| compound | space group | system | method | remark | result |
|---|---|---|---|---|---|
| Mo substituting for Ta in amorphous TaC | - | mean over sites | PBEsol on r2SCAN geometries | not checked against measurements; a learned potential made the glass; sites were chosen for an easy hop of the host's atom | E_b(solute–V_Ta), neighbouring pair, positive for attraction -0.16 eV; energy barrier for hopping into an adjacent Ta vacancy 1.50 eV; Q − Q_self for the vacancy hop, with Ta as the self-diffusing atom (barrier difference less binding) 0.17 eV |
| InSb | F-43m | twin lamella three spacings thick on (111), both faces together, repeated every 57 Å | HSE06 on r2SCAN geometries | not checked against measurements; the cell has little or no gap; a shift away from the gap comes only from the repetition | theoretical bandgap narrowing -0.009 eV; ΔE_VBM (E_VBM minus that of the perfect crystal) 0.001 eV; E_CBM − E_CBM(perfect crystal) 0.010 eV |
| InGaZnO₄ in the amorphous state | - | O atom (bonded to 1 In, 1 Ga and 2 Zn; 3.62 Å from the defect) at an O vacancy (charge +2; the missing O was bonded to 2 Ga and 1 Zn; nearest metals Ga at 1.6 Å, Zn at 1.9 Å, Zn at 2.5 Å, Ga at 2.8 Å and Zn at 3.1 Å) | r2SCAN | such values missed their lab check; a learned potential made the glass; includes a lasting rearrangement of the glass | NQCC C_Q for ¹⁷O -2.08 MHz; electric field gradient asymmetry parameter 0.20 |
| amorphous In-Ga-O with In:Ga = 3:1 | - | O atom (neighbours In at 2.05 Å (which has 5 O), In at 2.11 Å (6 O), In at 2.15 Å (6 O)), defect-free, quenched sample 1, 1 eV broadening, energy scale calibrated to ZnO's measured peak | LAK with a full core hole on r2SCAN geometries | such values missed their lab check; a learned potential made the glass | O K-edge absorption onset at a cross section of 0.25 Mb 531.55 eV; centroid energy of the O K-edge absorption spectrum between 528 and 548 eV 538.26 eV; energy of the 1st of 4 peaks in the oxygen K-edge X-ray absorption spectrum 533.3 eV; energy of the 2nd of 4 maxima in the oxygen K-edge X-ray absorption spectrum 536.6 eV; energy of the 3rd of 4 peaks in the O K-edge XAS spectrum 539.6 eV; O K-edge XAS peak position (4th of 4 peaks) 543.6 eV |
| [MoO₂Cl(OH)(H₂O)₂] dissolved in water | - | distorted octahedral, singlet | B3LYP-D4/C-PCM with no outer waters | - | d(Mo–Cl) 2.412 angstrom; Mo–oxo bond length 1.699 angstrom; Mo–O_OH distance 1.910 angstrom; shortest Mo–O_w bond distance 2.341 angstrom; length of the longest molybdenum–water bond 2.375 angstrom |
| electron-impact fragmentation of GeHBr gas into the cation GeH⁺ and the atomic anion Br⁻ | - | - | B2GP-PLYP-D3(BJ)//ωB97X-D3(BJ) | not checked against measurements | thermodynamic threshold energy at 0 K 7.95 eV |
| amorphous In-Ga-Zn oxide (In:Ga:Zn = 4:2:3) | - | O atom (bonded to 2 In and 1 Ga at 1.83 to 2.14 Å), defect-free, quenched sample 4 | HSE06 on r2SCAN geometries | such values missed their lab check; a learned potential made the glass | NQCC C_Q for ¹⁷O 5.15 MHz |
| a-In–Ga–Zn–O with cation ratio In:Ga:Zn = 1:3:6 | - | metal with the most spin at an O vacancy (charge +1) | HSE06 on r2SCAN geometries | not checked against measurements; a learned potential made the glass; the isotropic part lacks core polarization; such forms are almost never the stable ones; some sites may ionize in a larger cell | isotropic ⁶⁷Zn hyperfine coupling (mean over 10 sites where that is Zn) 326 MHz; isotropic ⁶⁷Zn hyperfine coupling (lowest of 10 sites where that is Zn) 174 MHz; isotropic ⁶⁷Zn hyperfine coupling (highest of 10 sites where that is Zn) 509 MHz; scatter (1σ) of the isotropic ⁶⁷Zn hyperfine coupling (over 10 sites where that is Zn) 116 MHz |
| Cu (111), bare | - | (cyclopentadienyl)tris(dimethylamido)hafnium adsorbed on a full inhibitor layer of hexanethiol (bound by HexSH → C6H13S* + ½ H2; 6.1 per nm²), less one molecule per cell,, 1.48 nm² cell | r2SCAN+rVV10 | not checked against measurements | molecular adsorption energy (negative if bound) -0.60 eV |
| Si–O bond cleavage in Si(OH)₃-OSiH₃ (a cluster model of SiO₂) by HCl in aqueous solution | - | 3 further explicit waters, etchant at 1 mol/L, its parts already together, associative path | r2SCAN-D4/SMD//B3LYP-D4 | this method missed its lab check | overall free-energy barrier ΔG‡ (25 °C, largest climb from the reactants or any earlier minimum) 94.2 kJ/mol; log10 of the Eyring rate constant per bond (s⁻¹) at 25 °C and 1 M preassociated etchant -3.7 |
| amorphous In-Zn-O with In:Zn = 2:1 | - | O atom (bonded to 4 In at 2.16 to 2.32 Å), defect-free, quenched sample 1 | r2SCAN | such values missed their lab check; a learned potential made the glass | NQCC C_Q for ¹⁷O -1.96 MHz; electric field gradient asymmetry parameter 0.83 |
| W(CH₃)₄* dissociation into W(CH₃)₃* and CH₃* on W(110) | - | - | harmonic transition-state theory on optB88-vdW//rev-vdW-DF2 | the same calculation in rev-vdW-DF2 missed its lab check on barriers | 200 °C forward rate constant, log10(k/s⁻¹) 12.5; 300 °C forward rate constant, log10(k/s⁻¹) 12.5; 400 °C forward rate constant, log10(k/s⁻¹) 12.6; log10 of the reverse rate constant in s⁻¹ at 300 °C, per site at unit coverages 6.4 |
| gaseous AlBr3(PMe3) | - | name: tribromo(trimethylphosphine)aluminium | ωB97X-D3(BJ) | - | Al Hirshfeld charge 0.27 e; Hirshfeld atomic charge of each Br -0.23 e; Hirshfeld charge on the trimethylphosphine ligand 0.41 e |
| Si(100)-(2×1), with one H on each dimer atom, after adsorbing 5.1 HCl per nm² | - | removal of one surface atom as SiCl3(g), 1.18 nm² cell | r2SCAN+rVV10 | not checked against measurements; a rebuilt layer, which a real surface needn't reach; an upper bound | energy cost of removal at the easiest site found, with any ligands abstracted from the surface 3.10 eV |
| vacancy-compensated Ga-doped Hf₀.₅Zr₀.₅O₂ (monoclinic, P21/c) with 6.25% Ga on cation sites and 1.56% vacancies on O sites | - | stress-free, one quasi-random Hf15Zr15Ga2O63 cell | r2SCAN+rVV10 | not checked against measurements | theoretical energy band gap (counting any defect levels) 4.21 eV |
| gaseous CH3CH(CH3)OSiH2SiH3 | - | - | ωB97X-D3(BJ) | - | permanent dipole moment 1.29 D |